First-principles data

Compound & Symmetry & Case & Theory & Remark & Result \\
\hline
HfZrO4 & Pc & Al on Hf's site, net spin 2 μB at charge +1 and 1 μB at charge 0 & HSE06 hybrid DFT & the same atoms are lower as another defect; the host also self-traps holes; such energies were too low in their lab check & vertical photoionization energy (hole release from charge +1) 2.06 eV \\
second transition state in the aqueous cleavage of the B-O bond of B(OH)2-OSi(OH)3 (a cluster model of borosilicate glass) by F⁻ & - & 1 further explicit water, etchant at 1 mol/L, associative path; at this point: B-O breaks & ωB97M-V/SMD//B3LYP-D4 & - & B-O Wiberg bond order (bond to the leaving group) 0.14; intrinsic atomic orbital charge on the central B 1.01 e; intrinsic atomic orbital charge on the leaving O -1.10 e \\
Ta4N3 & I4/mmm & interstitial In, vacancy-ordered rock-salt structure & r2SCAN meta-GGA & - & Bader charge of In -0.69 e; magnetic moment of In 0 μB; relaxation volume 21.1 Å³; shortest In-Ta distance 2.48 Å; shortest In-N distance 3.00 Å \\
monoclinic hafnium oxide & - & Ti substituting for Hf adjacent to Lu substituting for Hf, charge +2, spin 3/2, about C1 symmetry, nucleus: Hf with 7 O at 2.03 to 2.29 Å, 2.29 Å from the atom with the most spin & r2SCAN on HSE06 geometries & hardly checked against measurements for such a metal; the isotropic part lacks core polarization & isotropic ¹⁷⁷Hf hyperfine coupling a -10.1 MHz; axial ¹⁷⁷Hf hyperfine coupling b (A∥ = a + 2b) -0.10 MHz \\
As vacancy near the interface of pseudomorphic In$_{0.5}$Al$_{0.5}$As on In$_{0.5}$Ga$_{0.5}$As(001) & - & 6.6 Å into the In0.5Ga0.5As from interface 1, at a site bonded to 2 Ga + 2 In & TASK & one site in one model; a metastable level in HSE06; not converged with the cell's size; the same calculation in HSE06 missed its lab check & transition level above valence band of In0.5Ga0.5As (0/-1) 0.69 eV \\
In-Ga-Zn oxide (amorphous, 2:1:2 metal atomic ratio) & - & O atom (bonded to 1 In, 1 Ga and 1 Zn at 1.83 to 2.16 Å), defect-free, quenched sample 6 & HSE06 on r2SCAN geometries & such values missed their lab check; a learned potential made the glass & quadrupole coupling C_Q of ¹⁷O 5.13 MHz \\
Ni on W's site beside an adatom of H in free-standing monolayer 2H-WS2 & - & - & HSE06 hybrid DFT & - & most stable charge with Fermi level in mid gap 0.00 e; highest stable charge 1 e; lowest stable charge -1 e \\
gas-phase abstraction Si(CH3)3(N(CH3)2) + Cl → Si(CH2)(CH3)2(N(CH3)2) + HCl & - & - & PW6B95-D3(BJ)//ωB97X-D3(BJ) & the same calculation in ωB97M-V missed its lab check on activation energies; the saddle lies below the separated products & activation enthalpy at 298 K (from separated reactants, doublet path) -34.8 kJ/mol \\
clean Ge(100)-p(2×2) with buckled dimers & - & C atom (bonded to H, N and C; C-N 1.34 Å, C-C 1.41 Å) of intact adsorbed pyrrole, coverage 0.78 per nm² & r2SCAN on r2SCAN+rVV10 geometries & less sure, as electrons probably drifted into a level that the hole pulls down & Bader charge of C (with the core hole, counting its charge) -0.75 e; adsorbate's gain of Bader electrons with the core hole (which overstates the charge transfer) 0.39 \\
amorphous-phase ZrF$_{4}$ & - & reaction Zr* + pyridine(g) → Zr(py)* (py = pyridine) at a top Zr atom (originally bonded to 6 F), 1.39 nm² cell & ωB97M-V//r2SCAN+rVV10 & not checked against measurements; one site of one small amorphous model & reaction energy of the ligand's uptake -1.60 eV \\
β-gallium oxide & C2/m, No. 12 & S substituting for O adjacent to Be substituting for Ga, charge +3, on the O site with 4 Ga at 1.87 to 2.07 Å and the Ga site with 6 O at 1.94 to 2.07 Å & r2SCAN meta-GGA & such values missed their lab check & initial-state O 1s binding-energy shift from the perfect crystal (one atom 3.9 Å from the defect's centre) 0.97 eV \\
molybdenum monocarbide & P$\bar{6}$m2, No. 187 & In impurity, rich limits set by the pure elements or spontaneous vacancies, ignoring other compounds & r2SCAN meta-GGA & not checked against measurements & equilibrium activation energy of diffusion as an interstitial, from its most stable site (Mo-rich) 9.10 eV; equilibrium activation energy of diffusion as an interstitial, from its most stable site (C-rich) 9.53 eV \\
transition state for the gas-phase protolysis reaction ZrCl$_{3}$F + HF → ZrCl$_{2}$F$_{2}$ + HCl & - & singlet path & ωB97X-D3(BJ) & - & Zr-Cl distance (breaking bond) 2.63 Å; Zr-Cl Mayer bond order (breaking bond) 0.55; H-F distance (breaking bond) 1.20 Å; H-F Mayer bond order (breaking bond) 0.38; Zr-F distance (forming bond) 2.11 Å; Zr-F Mayer bond order (forming bond) 0.51 \\
amorphous InGaO_x (In/Ga = 2/1) & - & O atom (bonded to 4 In; 3.60 Å from the defect) at an O vacancy (charge +2; the missing O was bonded to 1 In and 2 Ga; nearest metals Ga at 2.1 Å, Ga at 2.2 Å, In at 2.3 Å, Ga at 3.2 Å and In at 3.5 Å) & r2SCAN meta-GGA & such values missed their lab check; a learned potential made the glass & quadrupole coupling C_Q of ¹⁷O 1.27 MHz; field-gradient asymmetry η 0.85 \\
Ru$_{2}$Al$_{3}$ & I4/mmm, No. 139 & chemical (antisite) disorder, long-range order parameter 0.75, where 1 is ordered and 0 random, begun with parallel moments, atoms at rest, averaged over directions, two spin channels in parallel & LDA + Kubo-Greenwood on PBEsol geometries & not checked against measurements; spin mixing could raise it; the true value may be far higher, owing to localization; relaxed without spin & residual resistivity 287 μΩ cm \\
N on C's site near the interface of SiO2 on the polar faces of 4H-SiC & - & 6.4 Å into the 4H-SiC from interface 1, the Si face, (0001), of 4H-SiC against SiO2, at a site bonded to 4 Si & HSE06 hybrid DFT & one site in one model; shallow levels aren't counted & stable charge across the gap of 4H-SiC 1 e \\
CH3CH2I adsorbed on Ru(0001) precovered with 3.1 Me-amd per nm² & - & 1.59 nm² cell, Me-amd: N,N'-dimethylacetamidinate & rev-vdW-DF2 & - & shortest bond from adsorbate I to surface Ru 2.73 Å; longest C-H bond length within the adsorbate 1.11 Å; C-C bond length within the adsorbate 1.49 Å; C-I bond length within the adsorbate 2.49 Å \\
SiHCl$_{3}$(ads) → SiCl$_{3}$(ads) + H(ads) on Si-terminated tetragonal MoSi$_{2}$(112), N(CH$_{3}$)$_{2}$-precovered at 4.0 nm⁻² & - & 1.24 nm² cell & harmonic transition-state theory on optB88-vdW//rev-vdW-DF2 & the same calculation in rev-vdW-DF2 missed its lab check on clean surfaces' barriers; the barrier may be too low, as DFT didn't follow the whole path; may be too fast, as any rise to the separated fragments isn't counted & log10 of the forward rate constant in s⁻¹ (200 °C) 3.2; log10 of the forward rate constant in s⁻¹ (300 °C) 4.8; log10 of the forward rate constant in s⁻¹ (400 °C) 6.0; log10 of the reaction probability per collision from the gas (300 °C, if the layer doesn't block it) -7.6 \\
α-Al2O3 & R-3c & C on Al's site next to Hf on Al's site, charge +2, atom: C with 3 O at 1.30 Å, part of the defect & HSE06 ΔSCF on r2SCAN geometries & such values missed their lab check & core-level C 1s binding-energy shift (relative to C on Al's site at charge +1) 0.28 eV \\
tungsten & Pm$\bar{3}$n, No. 223 & S interstitial defect, under 1 bar of S2, if no compound forms & r2SCAN meta-GGA & not checked against measurements & log10 of the solubility in S atoms per host atom (100 °C) -51.9; log10 of the solubility in S atoms per host atom (400 °C) -31.2; log10 of the solubility in S atoms per host atom (800 °C) -21.5 \\
silanol-terminated SiO$_{2}$ (α-cristobalite, (101) face) with 4.9 single ≡Si–OH sites per nm² & - & Ga atom (in C4H10GaO3; bonded to O and C, and to 2 O of the surface) of the adsorbed product of the step O-GaEt2* + O3 → O-GaEt(OOOEt)* (earlier: GaEt3 binds at O-H and loses Et as C2H6), coverage 0.61 per nm² & r2SCAN ΔSCF on r2SCAN+rVV10 geometries & not checked against measurements; the product may have lower forms & core-level Ga 2p3/2 binding-energy shift (relative to Ga bonded to 3 C in gaseous GaEt3) 0.59 eV; initial-state part of the Ga 2p3/2 shift (relative to Ga bonded to 3 C in gaseous GaEt3) 0.80 eV; final-state (screening) part of the Ga 2p3/2 shift (relative to Ga bonded to 3 C in gaseous GaEt3) -0.21 eV \\
bixbyite indium oxide & Ia$\bar{3}$, No. 206 & Sn substituting for In adjacent to N substituting for O, charge +1, spin 1/2, on the In site with 6 O at a mean 2.18 Å, about C1 symmetry, nucleus: N with 1 Sn at 2.12 Å and 3 In at 2.17 to 2.51 Å, part of the defect and with the most spin & HSE06 hybrid DFT & - & isotropic ¹⁴N hyperfine coupling a 24.4 MHz; axial ¹⁴N hyperfine coupling b (A∥ = a + 2b) 36.8 MHz; quadrupole coupling eQVzz/h of ¹⁴N 5.02 MHz; field-gradient asymmetry η 0.26; net spin on the atom (in its Voronoi cell) 0.833 electrons; net s spin on the atom (in its PAW sphere) 0.019 electrons \\
Rh(CH$_{2}$CHCH$_{2}$)(CO)* dissociating into Rh(CH$_{2}$CHCH$_{2}$)* and CO* on Si-terminated RhSi (MnP type) (011) (indexed with b < a < c) precovered with 15.2 Si per square nanometre & - & 1.58 nm² cell & rev-vdW-DF2 & this method puts whole depositions too far uphill; the surface itself rearranges & reaction energy (each species adsorbed separately) -0.06 eV \\
hafnon (hafnium silicate) & - & La substituting for Hf, net spin 2 μB at charge +1 and 1 μB at charge 0 & r2SCAN meta-GGA & less sure for a partly filled level; one charge would lose its carrier to a band; depends on the cell's size; such barriers missed their lab check, and real ones can be far lower & classical capture barrier from the configuration-coordinate curves (hole capture at charge 0) 0.15 eV; Marcus capture barrier (hole capture at charge 0) 0.15 eV \\